Within r2SCAN, a Si dangling bond (backed by two O and one Si) with added Br near the interface of SiO2 on Si(110) (1.4 Å into the amorphous SiO2 from interface 1) (remark: one site in one model; shallow levels aren't counted; a lower structure may be missing) is found to have a stable charge state throughout the Si band gap of 0.00 e.

near-interface V_O in a HfO2/SiO2/Si(001) heterostructure (0.1 Å into the amorphous SiO2 from interface 1, the upper (001) face of Si against SiO2) was studied in r2SCAN (remark: one site in one model; shallow levels aren't counted), where its stable charge state throughout the Si band gap equals 0.00 e.